| Crystal | Case | Method | Remark | Result |
|---|---|---|---|---|
| B2H6 adsorbed on bare Ni(111) | coverage 1.20 per nm², intact | RPBE | the same calculation in r2SCAN+rVV10 missed its lab check; at best metastable, as a reacted form is lower in r2SCAN+rVV10 | adsorption energy (negative if bound) -0.19 eV |
| N(CH3)3 on AlF/Rh(111) at a precoverage of 11.9 AlF/nm² | 1.01 nm² surface supercell | RPBE//rev-vdW-DF2 | the same calculation in rev-vdW-DF2 missed its lab check on clean surfaces; the search may have missed a lower arrangement of the layer | adsorption energy (negative if bound) 0.11 eV |
| HfCp(NMe2)3 adsorbed on bare θ-TaN(0001), ending in Ta | 1.12 intact molecules per nm² | r2SCAN+rVV10 | this method missed its lab check; the surface is metastable, as it has a lower form | adsorption energy (negative if bound) -3.73 eV |
| TMA/MgO(100) (clean surface) | 0.71 intact molecules per nm² | r2SCAN+rVV10 | not checked against measurements; counts from the monomer, though the vapour can be largely dimers | adsorption energy (negative if bound) -2.03 eV |
| MoH2(EtCp)2 adsorbed on Mo(110) | - | optB88-vdW//rev-vdW-DF2 | the same calculation in rev-vdW-DF2 missed its lab check | adsorption energy (negative if bound) -4.59 eV; formation energy (against Mo(s), CH4(g) and H2(g)) 9.35 eV |
| Rh(CH2CHCH2)(CO)2 on MnP-type RhSi(011), Si-terminated, in the b < a < c axis setting | - | optB88-vdW//rev-vdW-DF2 | the same calculation in rev-vdW-DF2 missed its lab check | adsorption energy (negative if bound) -2.73 eV; formation energy (against Rh(s), CH4(g), H2O(g) and H2(g)) 4.71 eV |
| CO on unpassivated, bare Pt(111) | 0.94 intact molecules per nm² | vdW-DF2 | the same calculation in r2SCAN+rVV10 missed its lab check | adsorption energy (negative if bound) -1.14 eV |
| trisilylamine adsorbed on bare β-Ga2O3(010) | 0.73 intact molecules per nm² | rev-vdW-DF2//r2SCAN+rVV10 | not checked against measurements; the surface is metastable, as it has a lower form; at best metastable, as a reacted form is lower in r2SCAN+rVV10 | adsorption energy (negative if bound) -1.68 eV |
| F* on clean α-MoO3(010) | at an adsorbate coverage of 0.77 per square nanometre | ωB97M-V//r2SCAN+rVV10 | not checked against measurements | adsorption energy (negative if bound) -0.42 eV; adsorption energy (against half a free F2 molecule) 0.40 eV |
| Al(C2H5)I2 adsorbed on the Al-terminated Al3Ta(110) surface | - | rev-vdW-DF2 | this method missed its lab check | adsorption energy (negative if bound) -2.26 eV; formation energy (against Al(s), CH4(g), HI(g) and H2(g)) -2.79 eV |
| CH3CH(CH3)NHCCH adsorbed on Co/Si-terminated CoSi(100) | - | r2SCAN+rVV10//rev-vdW-DF2 | the same calculation in rev-vdW-DF2 missed its lab check; the slab's lower magnetic state isn't used | adsorption energy (negative if bound) -3.15 eV; formation energy (against CH4(g), NH3(g) and H2(g)) 4.61 eV |
| SiH3OC(CF3)(CHC(CF3)(O))(ads) on Ir(111) | - | RPBE//rev-vdW-DF2 | the same calculation in rev-vdW-DF2 missed its lab check; some starts fell apart, so it may be short-lived | adsorption energy (negative if bound) 0.12 eV; formation energy (against H2O(g), CH4(g), SiH4(g), HF(g) and H2(g)) 11.44 eV |
| octafluorocyclobutane adsorbed on amorphous Al2O3 with 7.2 OH per nm² | 0.90 intact molecules per nm² | HSE06-D3//r2SCAN+rVV10 | not checked against measurements; one small patch, and a learned potential made the glass; the surface is metastable, as it has a lower form; a bond of the surface opens | adsorption energy (negative if bound) -0.59 eV |
| Mo(NMe2)4 adsorbed on α-cristobalite SiO2(101) with 4.9 single silanols per nm² | coverage 0.61 per nm², intact | rev-vdW-DF2//r2SCAN+rVV10 | the same calculation in r2SCAN+rVV10 missed its lab check | adsorption energy (negative if bound) -0.82 eV |
| SiH3(NEt2) adsorbed on hydroxylated monoclinic ZrO2(-111), with 4.5 bridging OH per nm² | 0.75 intact molecules per nm² | r2SCAN+rVV10 | not checked against measurements; a bond of the surface opens | adsorption energy (negative if bound) -1.91 eV |
| SiHMe3 adsorbed on a free monolayer of h-BN | 0.74 intact molecules per nm² | ωB97M-V//r2SCAN+rVV10 | not checked against measurements | adsorption energy (negative if bound) -0.36 eV |
| W(CO)6 on the chlorinated monoclinic HfO2(-111) slab, terminal Cl at 2.3 nm⁻² and bridging Cl at 6.9 nm⁻² | 0.76 intact molecules per nm² | r2SCAN+rVV10 in VASP | not checked against measurements | adsorption energy (negative if bound) -0.50 eV |
| TaCl5 on chlorinated rutile TiO2(110) (2.6 terminal Cl and 2.6 bridging Cl per nm²) | 0.87 intact molecules per nm² | RPBE-D3//r2SCAN+rVV10 | not checked against measurements; depends on the slab's thickness | adsorption energy (negative if bound) -0.72 eV |
| CH3CH2I adsorbed on the W(110) surface | - | optB88-vdW//rev-vdW-DF2 | the same calculation in rev-vdW-DF2 missed its lab check | adsorption energy (negative if bound) -1.32 eV; formation energy (against CH4(g), HI(g) and H2(g)) -0.12 eV |
| AlH3(N(CH3)3) adsorbed on Al/Ni-terminated NiAl(110) precovered with 12.8 Al per nm² | 0.94 nm² surface supercell | optB88-vdW//rev-vdW-DF2 | the same calculation in rev-vdW-DF2 missed its lab check on clean surfaces | adsorption energy (negative if bound) -1.10 eV; change in adsorption energy from the clean surface (positive if weaker) 0.73 eV |
| AlEt3 adsorbed on AlN(0001), with NH2 on three in four of the top Al atoms and NH3 on the rest | coverage 1.00 per nm², intact | rev-vdW-DF2//r2SCAN+rVV10 | not checked against measurements; the slab has an unscreened polarization field; counts from the monomer, though the vapour can be largely dimers | adsorption energy (negative if bound) -1.04 eV |
| acetylacetone (enol) adsorbed on fluorinated bixbyite Y2O3(111), with 3.1 bridging F per nm² | coverage 0.52 per nm², intact | RPBE-D3//r2SCAN+rVV10 | not checked against measurements; at best metastable, as a reacted form is lower in r2SCAN+rVV10 | adsorption energy (negative if bound) -0.84 eV |
| CoCp2 adsorbed on Si(100)-(2×1), with one Cl on each dimer atom | 0.85 intact molecules per nm² | RPBE-D3//r2SCAN+rVV10 | not checked against measurements; the gap nearly closes, so it's sensitive to the cell and method | adsorption energy (negative if bound) -0.89 eV |
| pyridine adsorbed on amorphous Si3N4 with 4.3 NH2 and 4.3 NH per nm² | 0.86 intact molecules per nm² | CCSD(T)-corrected RPA+rSE//r2SCAN+rVV10 | not checked against measurements; one small patch, and a learned potential made the glass; the surface is metastable, as it has a lower form | adsorption energy (negative if bound) -0.64 eV |
| CH3NCH2* on Al-terminated θ-CuAl2(001) | - | optB88-vdW//rev-vdW-DF2 | the same calculation in rev-vdW-DF2 missed its lab check | adsorption energy (negative if bound) -2.46 eV; formation energy (against CH4(g), NH3(g) and H2(g)) 0.59 eV |
| Ru/Si-terminated CsCl-structured RuSi(110) with adsorbed cyclo[CH2CH2CH2CH2CH2] | - | rev-vdW-DF2 | this method missed its lab check | adsorption energy (negative if bound) -0.56 eV; formation energy (against CH4(g) and H2(g)) 2.90 eV |
| H2O adsorbed on bare 4H-SiC(11-20) | coverage 0.93 per nm², intact | rev-vdW-DF2//r2SCAN+rVV10 | the same calculation in r2SCAN+rVV10 missed its lab check; the search probably missed a loosely bound state; at best metastable, as a reacted form is lower in r2SCAN+rVV10 | adsorption energy (negative if bound) 1.86 eV |
| Ru(C2H5)Cp(CO)2 adsorbed on Ru(0001) precovered with 1.9 (Cp) per nm² | 1.59 nm² surface supercell | r2SCAN+rVV10//rev-vdW-DF2 | the same calculation in rev-vdW-DF2 missed its lab check on clean surfaces | adsorption energy (negative if bound) -3.31 eV; change in adsorption energy from the clean surface (positive if weaker) 0.00 eV |
| adsorbed O3 on hydroxylated hexagonal-phase La2O3(0001) with a hydroxyl density of 10.0 OH nm⁻² | 0.83 intact molecules per nm² | RPBE-D3//r2SCAN+rVV10 | not checked against measurements; one of several forms of this termination; the surface is metastable, as it has a lower form | adsorption energy (negative if bound) -0.65 eV |
| WI4* on Si-terminated t-WSi2(112) | - | optB88-vdW//rev-vdW-DF2 | the same calculation in rev-vdW-DF2 missed its lab check; the surface itself rearranges; some starts fell apart, so it may be short-lived | adsorption energy (negative if bound) -3.76 eV; formation energy (against W(s), HI(g) and H2(g)) -4.26 eV |
| InCl3 adsorbed on clean Ge(100)-(2×2), primitive cell, buckled dimers | 0.78 intact molecules per nm² | ωB97M-V//r2SCAN+rVV10 | the same calculation in r2SCAN+rVV10 missed its lab check; partly dissociated, with a bond stretched by over 18%; counts from the monomer, though the vapour can be largely dimers; at best metastable, as a reacted form is lower in r2SCAN+rVV10 | adsorption energy (negative if bound) -2.83 eV |
| WF6 on NH-terminated TiN(111), with 1 ML NH in the next-layer N sites | 1.08 intact molecules per nm² | r2SCAN+rVV10 | not checked against measurements; an idealized termination | adsorption energy (negative if bound) -1.23 eV |